Simulation summary

When Ru5Pt3 [P-6m2] ((0001) plane strained biaxially by +2.4%) is calculated with MACE-MPA-0 (machine-learned potential), the mean atomic volume is 15 Å³ per atom. We ran DFT (PBEsol) on ScAlN2 [R-3m] and found that its harmonic mean of the directional hole effective masses is 0.471 m_0. When ordered Sn2.5Ge0.5C2 [R3m] is calculated with DFT (PBEsol), the mean atomic volume is 19 Å³ per atom. When InGa2AlO6 [Cm] is calculated with DFT (PBE), the shortest Al nearest-neighbour distance is 1.770 Å and the longest Al–neighbour distance in the first coordination sphere is 1.823 Å. When InSc2GaN4 [I-4m2] (shear strain of +4.5% between the [100] and [001] directions) is calculated with DFT (PBE) (remark: doubtful), the harmonic mean of the directional hole effective masses is 0.436 m_0. We ran PBE+D3(BJ) on AgAsS2 [R-3m] and found that its lowest optical-branch frequency at the BZ center (negative for an imaginary mode) is 78.17 cm⁻¹. When GeHfO3 [Pm-3m] is calculated with DFT (PBEsol), the calculated VBM–CBM gap is 1.5 eV. When Ta2Sn2S6TeSe [P3m1] is calculated with rVV10, the E_form is -0.6 eV/atom. When ZrHfSi2 [P21/m] is calculated with PET-MAD-S 1.6 (machine-learned potential), the G_H is 90.34 GPa and the isotropic Young's modulus in the Voigt–Reuss–Hill (VRH) scheme is 221.5 GPa. When Pb2HfTiO6 [P4/mmm] (at 3 GPa) is calculated with DFT (PBEsol), the calculated minimum direct energy gap is 1.613 eV. We ran HSE06@PBE on a 2D form of SnSSe (remark: doubtful: the step to a band edge, which was taken from another method's bands, may not hold here) and found that its calculated VBM–CBM gap is 0.7 eV. When HfAgSi2 [P4/nmm] is calculated with DFT (PBEsol), the near-Fermi-level density of states (DOS, window half-width ≈ 0.2 eV) is 0.373 states/eV per atom. We ran DFT (PBE) on PbSiC2 [P-4m2] (remark: without LO-TO splitting) and found that its highest Γ-point phonon frequency is 652 cm⁻¹. When In2Ga3P2As3 [Imm2] (at 2 GPa) is calculated with r2SCAN meta-GGA, the harmonic mean of the directional hole effective masses is 0.153 m_0. We ran DFT (PBEsol) on LuYAu6 [R-3m] and found that its E_form is -0.7 eV/atom. We ran PBE+D3(BJ) on ordered MoSe1.5Te0.5 [P3m1] ((0001) plane strained biaxially by +0.8%) and found that its mean atomic volume is 21 Å³ per atom. We ran MACE-MPA-0 (machine-learned potential) on ordered Hf0.5Ti0.5O2 [I-4m2] ((001) plane strained biaxially by +1.6%) and found that its lowest optical-branch frequency at the BZ center (negative for an imaginary mode) is -194.3 cm⁻¹. When SnPdTe2S2 [P2/m] is calculated with PET-OMat-S (machine-learned potential), the E_form is -0.2 eV/atom. When CoNi2Si6 [P-3m1] ((0001) plane strained biaxially by -1.5%) is calculated with PET-MAD-S 1.6 (machine-learned potential), the mean atomic volume is 12 Å³ per atom. When Y2Co11Ni6 [R-3m] is calculated with DFT (PBE), the unit cell dimension a is 8.329 Å and the c-axis length is 11.95 Å. When Rb2AuCuO2 [C2/m] is calculated with r2SCAN meta-GGA, the E_form is -1.0 eV/atom. We ran GFN1-xTB (tight binding) on willemite-II Si3N4 [I-43d] and found that its energy relative to the P63/m phase is 105.7 meV atom⁻¹. When Swarts reagent (SbF3) [Fm-3m] is calculated with HSE06@PBE, the calculated minimum direct energy gap is 5.209 eV. When TiVWN3 [P3m1] is calculated with SevenNet-0 (machine-learned potential) (remark: without LO-TO splitting), the highest Γ-point phonon frequency is 671 cm⁻¹.